Simulation summary

| Compound | Space group | Case | Functional | Result |
|---|---|---|---|---|
| Ca₂MoO₅ | I4mm, no. 107 | - | HSE06+BSE | electron–hole binding energy of the lowest direct excitonic state 2.075 eV; lowest bright exciton energy 2.611 eV; reflectivity R(λ = 589 nm) 10.95 %; refractive index at 589 nm 1.989 |
| molybdenum ditelluride | P6₃mc, no. 186 | freestanding sheet, 2 monolayers | HSE06+BSE | electron–hole binding energy of the lowest direct excitonic state 0.278 eV; lowest bright exciton energy 1.215 eV |